DFT results

HfZr2Ga4 in Immm | GGA-PBEsol | V/N 18.1 Å3/atom
Sn4Co2PdNi in Amm2 | GGA-PBEsol | N(E) within ~0.2 eV of EF 0.596 states/eV per atom
Mg₂CdZnS₄ in P3m1, no. 156 | HSE06 | ΔHf -1.18 eV/atom
CsKLiSb in P2₁/m, no. 11 | mBEEF | ΔHf -0.56 eV/atom
PtCd₇ in Fm3̄m, no. 225 | GGA-PBEsol | computed band gap 0.00 eV
BaLaCoRuO6 in I-4 | r²SCAN | density 7.054 g cm⁻³ | mean nearest-neighbour (NN) spacing 2.104 Å | lattice constant a 5.540 Å | c-axis lattice parameter 8.163 Å | mean distance d_avg of the 6 nearest atoms from the Co site 2.040 Å
alpha-diarsenic tritelluride, +3% uniaxial strain along [001], other dimensions held | rev-vdW-DF2 | computed smallest direct gap 0.466 eV [experimental value: unstrained As2Te3 (monoclinic, C2/m): band gap 1.0 eV (0 K)]
Pt8SeS7 in P1 | HSE06 | V/N 17.3 Å3/atom
MnRhAgSn in F-43m | MS1 | magnetization M 1.06 μ_B/atom
Rh3Sn4 in R-3m | r²SCAN | V/N 18.9 Å3/atom
C12H16Cl4N2O6Pt in P-1, at 2 GPa | HSE06+D3(BJ) | computed band gap 2.70 eV
C₁₈H₈N₄O₂ in C2/m, no. 12 | r²SCAN | computed smallest direct gap 1.795 eV
Lu₂SbO₂ in I4/mmm, no. 139 | SOGGA | N(E) within ~0.2 eV of EF 0.120 states/eV per atom
Li2MoO4 in Fd-3m | vdW-DF-C09 | polycrystalline Poisson's ratio ν (Hill average) 0.248 | polycrystalline P-wave velocity 5.848 km s⁻¹ | transverse wave speed cT in a polycrystalline solid 3.387 km s⁻¹ | elastic-constant Debye temperature TD 508.4 K
Au₂AgSb in P4/mmm, no. 123 | r²SCAN | N(E) within ~0.2 eV of EF 0.377 states/eV per atom
Ni₃AgCuGa₃ in Pmm2, no. 25, at 12 GPa | GGA-PBEsol | N(E) within ~0.2 eV of EF 0.455 states/eV per atom